DFT results

unimolecular rate theory on PBE0-D3(BJ) run on gaseous CH2CHCHCO, 10 Pa in 100 Pa of N2 (remark: the same calculation in ωB97M-V missed its lab check on main-group rates; faster routes may be missing; the fastest channel needs a change of spin, so may be far slower; a species has a lower, rearranged form) finished: log10 of an upper bound on the total one-step unimolecular decomposition rate in s⁻¹ at 100 °C = -22.7, log10 of an upper bound on the total one-step unimolecular decomposition rate in s⁻¹ at 200 °C = -14.2, log10 of an upper bound on the total one-step unimolecular decomposition rate in s⁻¹ at 300 °C = -8.8, log10 of an upper bound on the total one-step unimolecular decomposition rate in s⁻¹ at 400 °C = -5.2, T(k_tot,upper = 0.01 s⁻¹) for one-step unimolecular decomposition = 530 °C
unimolecular rate theory on CCSD(T)//PBE0-D3(BJ) run on gaseous Ru(cymene)(tmm), 10 Pa in 100 Pa of N2, cymene: p-cymene, tmm: trimethylenemethane (remark: the same calculation in ωB97M-V missed its lab check on main-group rates) finished: log10 of an upper bound on the total one-step unimolecular decomposition rate in s⁻¹ at 100 °C = -26.6, log10 of an upper bound on the total one-step unimolecular decomposition rate in s⁻¹ at 200 °C = -16.8, log10 of an upper bound on the total one-step unimolecular decomposition rate in s⁻¹ at 300 °C = -10.4, log10 of an upper bound on the total one-step unimolecular decomposition rate in s⁻¹ at 400 °C = -6.0, T(k_tot,upper = 0.01 s⁻¹) for one-step unimolecular decomposition = 525 °C
unimolecular rate theory on CCSD(T)//PBE0-D3(BJ) run on gaseous SiBr3Cl, 10 Pa in 100 Pa of N2 (remark: the same calculation in ωB97M-V missed its lab check on main-group rates) finished: log10 of an upper bound on the total one-step unimolecular decomposition rate in s⁻¹ at 100 °C = -34.8, log10 of an upper bound on the total one-step unimolecular decomposition rate in s⁻¹ at 200 °C = -24.2, log10 of an upper bound on the total one-step unimolecular decomposition rate in s⁻¹ at 300 °C = -17.5, log10 of an upper bound on the total one-step unimolecular decomposition rate in s⁻¹ at 400 °C = -12.9
unimolecular rate theory on ωB97M-V//PBE0-D3(BJ) run on gaseous SiBr2Cl2, 10 Pa in 100 Pa of N2 (remark: this method missed its lab check on main-group rates) finished: log10 of an upper bound on the total one-step unimolecular decomposition rate in s⁻¹ at 100 °C = -35.1, log10 of an upper bound on the total one-step unimolecular decomposition rate in s⁻¹ at 200 °C = -24.4, log10 of an upper bound on the total one-step unimolecular decomposition rate in s⁻¹ at 300 °C = -17.7, log10 of an upper bound on the total one-step unimolecular decomposition rate in s⁻¹ at 400 °C = -13.0
unimolecular rate theory on ωB97M-V//PBE0-D3(BJ) run on gaseous CoO, 10 Pa in 100 Pa of N2 (remark: this method missed its lab check on main-group rates; unsure, as CCSD(T) disagrees) finished: log10 of an upper bound on the total one-step unimolecular decomposition rate in s⁻¹ at 100 °C = -40.8, log10 of an upper bound on the total one-step unimolecular decomposition rate in s⁻¹ at 200 °C = -30.8, log10 of an upper bound on the total one-step unimolecular decomposition rate in s⁻¹ at 300 °C = -24.2, log10 of an upper bound on the total one-step unimolecular decomposition rate in s⁻¹ at 400 °C = -19.6
unimolecular rate theory on CCSD(T)//PBE0-D3(BJ) run on gaseous cyclo[CH2CHCHCH2CHCHCHCH], 10 Pa in 100 Pa of N2 (remark: the same calculation in ωB97M-V missed its lab check on main-group rates; faster routes may be missing) finished: log10 of an upper bound on the total one-step unimolecular decomposition rate in s⁻¹ at 100 °C = -27.3, log10 of an upper bound on the total one-step unimolecular decomposition rate in s⁻¹ at 200 °C = -18.0, log10 of an upper bound on the total one-step unimolecular decomposition rate in s⁻¹ at 300 °C = -11.9, log10 of an upper bound on the total one-step unimolecular decomposition rate in s⁻¹ at 400 °C = -7.6, T(k_tot,upper = 0.01 s⁻¹) for one-step unimolecular decomposition = 595 °C
unimolecular rate theory on PBE0-D3(BJ) run on gaseous MoCp2Cl2, 10 Pa in 100 Pa of N2 (remark: the same calculation in ωB97M-V missed its lab check on main-group rates; the fastest channel needs a change of spin, so may be far slower) finished: log10 of an upper bound on the total one-step unimolecular decomposition rate in s⁻¹ at 100 °C = -11.5, log10 of an upper bound on the total one-step unimolecular decomposition rate in s⁻¹ at 200 °C = -4.4, log10 of an upper bound on the total one-step unimolecular decomposition rate in s⁻¹ at 300 °C = 0.2, log10 of an upper bound on the total one-step unimolecular decomposition rate in s⁻¹ at 400 °C = 3.4, T(k_tot,upper = 0.01 s⁻¹) for one-step unimolecular decomposition = 245 °C
unimolecular rate theory on ωB97M(2)//PBE0-D3(BJ) run on gaseous RhF5, 10 Pa in 100 Pa of N2 (remark: the same calculation in ωB97M-V missed its lab check on main-group rates) finished: log10 of an upper bound on the total one-step unimolecular decomposition rate in s⁻¹ at 100 °C = -5.4, log10 of an upper bound on the total one-step unimolecular decomposition rate in s⁻¹ at 200 °C = -1.6, log10 of an upper bound on the total one-step unimolecular decomposition rate in s⁻¹ at 300 °C = 0.8, log10 of an upper bound on the total one-step unimolecular decomposition rate in s⁻¹ at 400 °C = 2.3, T(k_tot,upper = 0.01 s⁻¹) for one-step unimolecular decomposition = 185 °C
unimolecular rate theory on r2SCAN-D4//PBE0-D3(BJ) run on gaseous cyclo[CH2CH2CH2CH2CH2CH2], 10 Pa in 100 Pa of N2 (remark: the same calculation in ωB97M-V missed its lab check on main-group rates; faster routes may be missing) finished: log10 of an upper bound on the total one-step unimolecular decomposition rate in s⁻¹ at 100 °C = -36.3, log10 of an upper bound on the total one-step unimolecular decomposition rate in s⁻¹ at 200 °C = -24.8, log10 of an upper bound on the total one-step unimolecular decomposition rate in s⁻¹ at 300 °C = -17.3, log10 of an upper bound on the total one-step unimolecular decomposition rate in s⁻¹ at 400 °C = -12.0, T(k_tot,upper = 0.01 s⁻¹) for one-step unimolecular decomposition = 730 °C
unimolecular rate theory on ωB97M-V//PBE0-D3(BJ) run on gaseous NiO, 10 Pa in 100 Pa of N2 (remark: this method missed its lab check on main-group rates; unsure, as CCSD(T) disagrees; a ground state's spin is unsure) finished: log10 of an upper bound on the total one-step unimolecular decomposition rate in s⁻¹ at 100 °C = -39.6, log10 of an upper bound on the total one-step unimolecular decomposition rate in s⁻¹ at 200 °C = -29.8, log10 of an upper bound on the total one-step unimolecular decomposition rate in s⁻¹ at 300 °C = -23.4, log10 of an upper bound on the total one-step unimolecular decomposition rate in s⁻¹ at 400 °C = -19.0
unimolecular rate theory on CCSD(T)//PBE0-D3(BJ) run on gaseous CH3, 10 Pa in 100 Pa of N2 (remark: the same calculation in ωB97M-V missed its lab check on main-group rates) finished: log10 of an upper bound on the total one-step unimolecular decomposition rate in s⁻¹ at 100 °C = -52.5, log10 of an upper bound on the total one-step unimolecular decomposition rate in s⁻¹ at 200 °C = -39.1, log10 of an upper bound on the total one-step unimolecular decomposition rate in s⁻¹ at 300 °C = -30.3, log10 of an upper bound on the total one-step unimolecular decomposition rate in s⁻¹ at 400 °C = -24.2
unimolecular rate theory on ωB97M(2)//PBE0-D3(BJ) run on gaseous SiBrI3, 10 Pa in 100 Pa of N2 (remark: the same calculation in ωB97M-V missed its lab check on main-group rates) finished: log10 of an upper bound on the total one-step unimolecular decomposition rate in s⁻¹ at 100 °C = -22.4, log10 of an upper bound on the total one-step unimolecular decomposition rate in s⁻¹ at 200 °C = -14.7, log10 of an upper bound on the total one-step unimolecular decomposition rate in s⁻¹ at 300 °C = -9.8, log10 of an upper bound on the total one-step unimolecular decomposition rate in s⁻¹ at 400 °C = -6.5, T(k_tot,upper = 0.01 s⁻¹) for one-step unimolecular decomposition = 620 °C
unimolecular rate theory on CCSD(T)//PBE0-D3(BJ) run on gaseous WO2Cl2, 10 Pa in 100 Pa of N2 (remark: the same calculation in ωB97M-V missed its lab check on main-group rates) finished: log10 of an upper bound on the total one-step unimolecular decomposition rate in s⁻¹ at 100 °C = -44.2, log10 of an upper bound on the total one-step unimolecular decomposition rate in s⁻¹ at 200 °C = -31.6, log10 of an upper bound on the total one-step unimolecular decomposition rate in s⁻¹ at 300 °C = -23.5, log10 of an upper bound on the total one-step unimolecular decomposition rate in s⁻¹ at 400 °C = -17.9
unimolecular rate theory on r2SCAN-D4//PBE0-D3(BJ) run on gaseous SiClI3, 10 Pa in 100 Pa of N2 (remark: the same calculation in ωB97M-V missed its lab check on main-group rates) finished: log10 of an upper bound on the total one-step unimolecular decomposition rate in s⁻¹ at 100 °C = -20.1, log10 of an upper bound on the total one-step unimolecular decomposition rate in s⁻¹ at 200 °C = -13.0, log10 of an upper bound on the total one-step unimolecular decomposition rate in s⁻¹ at 300 °C = -8.4, log10 of an upper bound on the total one-step unimolecular decomposition rate in s⁻¹ at 400 °C = -5.3, T(k_tot,upper = 0.01 s⁻¹) for one-step unimolecular decomposition = 565 °C
unimolecular rate theory on r2SCAN-D4//PBE0-D3(BJ) run on gaseous CH3N(CH3)CH2CHNCH3, 10 Pa in 100 Pa of N2 (remark: the same calculation in ωB97M-V missed its lab check on main-group rates; faster routes may be missing) finished: log10 of an upper bound on the total one-step unimolecular decomposition rate in s⁻¹ at 100 °C = -12.6, log10 of an upper bound on the total one-step unimolecular decomposition rate in s⁻¹ at 200 °C = -5.7, log10 of an upper bound on the total one-step unimolecular decomposition rate in s⁻¹ at 300 °C = -1.2, log10 of an upper bound on the total one-step unimolecular decomposition rate in s⁻¹ at 400 °C = 1.8, T(k_tot,upper = 0.01 s⁻¹) for one-step unimolecular decomposition = 280 °C
unimolecular rate theory on ωB97M(2)//PBE0-D3(BJ) run on gaseous PtCl2(CO)2, 10 Pa in 100 Pa of N2 (remark: the same calculation in ωB97M-V missed its lab check on main-group rates) finished: log10 of an upper bound on the total one-step unimolecular decomposition rate in s⁻¹ at 100 °C = -7.2, log10 of an upper bound on the total one-step unimolecular decomposition rate in s⁻¹ at 200 °C = -2.8, log10 of an upper bound on the total one-step unimolecular decomposition rate in s⁻¹ at 300 °C = 0.0, log10 of an upper bound on the total one-step unimolecular decomposition rate in s⁻¹ at 400 °C = 1.8, T(k_tot,upper = 0.01 s⁻¹) for one-step unimolecular decomposition = 225 °C
unimolecular rate theory on ωB97M-V//PBE0-D3(BJ) run on gaseous BF3, 10 Pa in 100 Pa of N2 (remark: this method missed its lab check on main-group rates) finished: log10 of an upper bound on the total one-step unimolecular decomposition rate in s⁻¹ at 100 °C = -85.4, log10 of an upper bound on the total one-step unimolecular decomposition rate in s⁻¹ at 200 °C = -64.6, log10 of an upper bound on the total one-step unimolecular decomposition rate in s⁻¹ at 300 °C = -51.0, log10 of an upper bound on the total one-step unimolecular decomposition rate in s⁻¹ at 400 °C = -41.6
unimolecular rate theory on CCSD(T)//PBE0-D3(BJ) run on gaseous Ru(C2H5)Cp(CO)2, 10 Pa in 100 Pa of N2 (remark: the same calculation in ωB97M-V missed its lab check on main-group rates) finished: log10 of an upper bound on the total one-step unimolecular decomposition rate in s⁻¹ at 100 °C = -1.8, log10 of an upper bound on the total one-step unimolecular decomposition rate in s⁻¹ at 200 °C = 2.4, log10 of an upper bound on the total one-step unimolecular decomposition rate in s⁻¹ at 300 °C = 5.0, log10 of an upper bound on the total one-step unimolecular decomposition rate in s⁻¹ at 400 °C = 6.2, T(k_tot,upper = 0.01 s⁻¹) for one-step unimolecular decomposition = 95 °C
unimolecular rate theory on ωB97M-V//PBE0-D3(BJ) run on gaseous Si(CH3)3(N(C(CH3)(NCH(CH3)2))(CH(CH3)2)), 10 Pa in 100 Pa of N2 (remark: this method missed its lab check on main-group rates; faster routes may be missing) finished: log10 of an upper bound on the total one-step unimolecular decomposition rate in s⁻¹ at 100 °C = -21.2, log10 of an upper bound on the total one-step unimolecular decomposition rate in s⁻¹ at 200 °C = -13.5, log10 of an upper bound on the total one-step unimolecular decomposition rate in s⁻¹ at 300 °C = -7.7, log10 of an upper bound on the total one-step unimolecular decomposition rate in s⁻¹ at 400 °C = -3.4, T(k_tot,upper = 0.01 s⁻¹) for one-step unimolecular decomposition = 440 °C
unimolecular rate theory on r2SCAN-D4//PBE0-D3(BJ) run on gaseous NbI3, 10 Pa in 100 Pa of N2 (remark: the same calculation in ωB97M-V missed its lab check on main-group rates) finished: log10 of an upper bound on the total one-step unimolecular decomposition rate in s⁻¹ at 100 °C = -26.2, log10 of an upper bound on the total one-step unimolecular decomposition rate in s⁻¹ at 200 °C = -18.1, log10 of an upper bound on the total one-step unimolecular decomposition rate in s⁻¹ at 300 °C = -12.9, log10 of an upper bound on the total one-step unimolecular decomposition rate in s⁻¹ at 400 °C = -9.4, T(k_tot,upper = 0.01 s⁻¹) for one-step unimolecular decomposition = 800 °C
unimolecular rate theory on ωB97M(2)//PBE0-D3(BJ) run on gaseous RuO2, 10 Pa in 100 Pa of N2 (remark: the same calculation in ωB97M-V missed its lab check on main-group rates; the fastest channel needs a change of spin, so may be far slower; far from the other functionals; spin-orbit coupling is treated only roughly) finished: log10 of an upper bound on the total one-step unimolecular decomposition rate in s⁻¹ at 100 °C = -69.2, log10 of an upper bound on the total one-step unimolecular decomposition rate in s⁻¹ at 200 °C = -52.5, log10 of an upper bound on the total one-step unimolecular decomposition rate in s⁻¹ at 300 °C = -41.7, log10 of an upper bound on the total one-step unimolecular decomposition rate in s⁻¹ at 400 °C = -34.1
unimolecular rate theory on ωB97M(2)//PBE0-D3(BJ) run on gaseous Ti(CH3)2Cp2, 10 Pa in 100 Pa of N2 (remark: the same calculation in ωB97M-V missed its lab check on main-group rates) finished: log10 of an upper bound on the total one-step unimolecular decomposition rate in s⁻¹ at 100 °C = -4.1, log10 of an upper bound on the total one-step unimolecular decomposition rate in s⁻¹ at 200 °C = -0.6, log10 of an upper bound on the total one-step unimolecular decomposition rate in s⁻¹ at 300 °C = 2.1, log10 of an upper bound on the total one-step unimolecular decomposition rate in s⁻¹ at 400 °C = 4.5, T(k_tot,upper = 0.01 s⁻¹) for one-step unimolecular decomposition = 155 °C
unimolecular rate theory on r2SCAN-D4//PBE0-D3(BJ) run on gaseous CF3CHO, 10 Pa in 100 Pa of N2 (remark: the same calculation in ωB97M-V missed its lab check on main-group rates; faster routes may be missing) finished: log10 of an upper bound on the total one-step unimolecular decomposition rate in s⁻¹ at 100 °C = -26.2, log10 of an upper bound on the total one-step unimolecular decomposition rate in s⁻¹ at 200 °C = -17.2, log10 of an upper bound on the total one-step unimolecular decomposition rate in s⁻¹ at 300 °C = -11.5, log10 of an upper bound on the total one-step unimolecular decomposition rate in s⁻¹ at 400 °C = -7.6, T(k_tot,upper = 0.01 s⁻¹) for one-step unimolecular decomposition = 640 °C
unimolecular rate theory on ωB97M-V//PBE0-D3(BJ) run on gaseous N2, 10 Pa in 100 Pa of N2 (remark: this method missed its lab check on main-group rates; unsure, as CCSD(T) disagrees) finished: log10 of an upper bound on the total one-step unimolecular decomposition rate in s⁻¹ at 100 °C = -126.0, log10 of an upper bound on the total one-step unimolecular decomposition rate in s⁻¹ at 200 °C = -98.0, log10 of an upper bound on the total one-step unimolecular decomposition rate in s⁻¹ at 300 °C = -79.8, log10 of an upper bound on the total one-step unimolecular decomposition rate in s⁻¹ at 400 °C = -67.0
unimolecular rate theory on CCSD(T)//PBE0-D3(BJ) run on gaseous CH3CH2NHCH3, 10 Pa in 100 Pa of N2 (remark: the same calculation in ωB97M-V missed its lab check on main-group rates) finished: log10 of an upper bound on the total one-step unimolecular decomposition rate in s⁻¹ at 100 °C = -25.9, log10 of an upper bound on the total one-step unimolecular decomposition rate in s⁻¹ at 200 °C = -17.5, log10 of an upper bound on the total one-step unimolecular decomposition rate in s⁻¹ at 300 °C = -11.6, log10 of an upper bound on the total one-step unimolecular decomposition rate in s⁻¹ at 400 °C = -7.1, T(k_tot,upper = 0.01 s⁻¹) for one-step unimolecular decomposition = 565 °C
unimolecular rate theory on r2SCAN-D4//PBE0-D3(BJ) run on gaseous NH2CH2CH2NH2, 10 Pa in 100 Pa of N2 (remark: the same calculation in ωB97M-V missed its lab check on main-group rates) finished: log10 of an upper bound on the total one-step unimolecular decomposition rate in s⁻¹ at 100 °C = -19.7, log10 of an upper bound on the total one-step unimolecular decomposition rate in s⁻¹ at 200 °C = -11.5, log10 of an upper bound on the total one-step unimolecular decomposition rate in s⁻¹ at 300 °C = -6.4, log10 of an upper bound on the total one-step unimolecular decomposition rate in s⁻¹ at 400 °C = -2.9, T(k_tot,upper = 0.01 s⁻¹) for one-step unimolecular decomposition = 435 °C
unimolecular rate theory on PBE0-D3(BJ) run on gaseous Ru(hfac)2(CO)2, 10 Pa in 100 Pa of N2, hfac: hexafluoroacetylacetonate (remark: the same calculation in ωB97M-V missed its lab check on main-group rates) finished: log10 of an upper bound on the total one-step unimolecular decomposition rate in s⁻¹ at 100 °C = -7.0, log10 of an upper bound on the total one-step unimolecular decomposition rate in s⁻¹ at 200 °C = -1.7, log10 of an upper bound on the total one-step unimolecular decomposition rate in s⁻¹ at 300 °C = 1.7, log10 of an upper bound on the total one-step unimolecular decomposition rate in s⁻¹ at 400 °C = 4.1, T(k_tot,upper = 0.01 s⁻¹) for one-step unimolecular decomposition = 195 °C
unimolecular rate theory on PBE0-D3(BJ) run on gaseous TaF3, 10 Pa in 100 Pa of N2 (remark: the same calculation in ωB97M-V missed its lab check on main-group rates; the fastest channel needs a change of spin, so may be far slower; a ground state's spin is unsure) finished: log10 of an upper bound on the total one-step unimolecular decomposition rate in s⁻¹ at 100 °C = -69.0, log10 of an upper bound on the total one-step unimolecular decomposition rate in s⁻¹ at 200 °C = -51.6, log10 of an upper bound on the total one-step unimolecular decomposition rate in s⁻¹ at 300 °C = -40.3, log10 of an upper bound on the total one-step unimolecular decomposition rate in s⁻¹ at 400 °C = -32.5
unimolecular rate theory on PBE0-D3(BJ) run on gaseous RuI3, 10 Pa in 100 Pa of N2 (remark: the same calculation in ωB97M-V missed its lab check on main-group rates; spin-orbit coupling is treated only roughly) finished: log10 of an upper bound on the total one-step unimolecular decomposition rate in s⁻¹ at 100 °C = -9.9, log10 of an upper bound on the total one-step unimolecular decomposition rate in s⁻¹ at 200 °C = -5.5, log10 of an upper bound on the total one-step unimolecular decomposition rate in s⁻¹ at 300 °C = -2.7, log10 of an upper bound on the total one-step unimolecular decomposition rate in s⁻¹ at 400 °C = -0.8, T(k_tot,upper = 0.01 s⁻¹) for one-step unimolecular decomposition = 335 °C
unimolecular rate theory on ωB97M-V//PBE0-D3(BJ) run on gaseous Rh(CH2CHCHCH2)Cp, 10 Pa in 100 Pa of N2 (remark: this method missed its lab check on main-group rates; the fastest channel needs a change of spin, so may be far slower; unsure, as CCSD(T) disagrees) finished: log10 of an upper bound on the total one-step unimolecular decomposition rate in s⁻¹ at 100 °C = -22.3, log10 of an upper bound on the total one-step unimolecular decomposition rate in s⁻¹ at 200 °C = -13.3, log10 of an upper bound on the total one-step unimolecular decomposition rate in s⁻¹ at 300 °C = -7.4, log10 of an upper bound on the total one-step unimolecular decomposition rate in s⁻¹ at 400 °C = -3.3, T(k_tot,upper = 0.01 s⁻¹) for one-step unimolecular decomposition = 440 °C
unimolecular rate theory on ωB97M(2)//PBE0-D3(BJ) run on gaseous HfCp2Cl2, 10 Pa in 100 Pa of N2 (remark: the same calculation in ωB97M-V missed its lab check on main-group rates) finished: log10 of an upper bound on the total one-step unimolecular decomposition rate in s⁻¹ at 100 °C = -35.3, log10 of an upper bound on the total one-step unimolecular decomposition rate in s⁻¹ at 200 °C = -23.4, log10 of an upper bound on the total one-step unimolecular decomposition rate in s⁻¹ at 300 °C = -15.8, log10 of an upper bound on the total one-step unimolecular decomposition rate in s⁻¹ at 400 °C = -10.4, T(k_tot,upper = 0.01 s⁻¹) for one-step unimolecular decomposition = 655 °C
unimolecular rate theory on r2SCAN-D4//PBE0-D3(BJ) run on gaseous Al(C2H5)2(hfac), 10 Pa in 100 Pa of N2, hfac: hexafluoroacetylacetonate (remark: the same calculation in ωB97M-V missed its lab check on main-group rates; faster routes may be missing) finished: log10 of an upper bound on the total one-step unimolecular decomposition rate in s⁻¹ at 100 °C = -9.5, log10 of an upper bound on the total one-step unimolecular decomposition rate in s⁻¹ at 200 °C = -3.2, log10 of an upper bound on the total one-step unimolecular decomposition rate in s⁻¹ at 300 °C = 0.9, log10 of an upper bound on the total one-step unimolecular decomposition rate in s⁻¹ at 400 °C = 3.8, T(k_tot,upper = 0.01 s⁻¹) for one-step unimolecular decomposition = 225 °C